## Sc4PS3 (Cmmm)
r²SCAN results
elastic constant C44: 47.5 GPa
elastic constant C55: 100 GPa
elastic constant C66: 46.3 GPa